Computed values

- Cd4SiSe6 [Cc], Sb substituting for Si, 1 in 4: HSE06 calculated widest band gap in the vicinity of the Fermi level 0.408 eV, calculated energy gap between occupied and unoccupied states 0.000 eV [expt.: undoped Cd4SiSe6 (monoclinic, Cc): band gap 1.95 eV]
- MgHg2MnTe4 [#115]: r2SCAN maximum spin magnetic moment on a single atom 4.546 μ_B